Simulation summary

crystal	space group	system	method	result
CoTi2WN5	Pm, no. 6	spin-restricted	r2SCAN	ΔE_f -0.9 eV atom⁻¹
U2ReIr3	P6_3/mmc, no. 194	-	r2SCAN	bulk modulus 224 GPa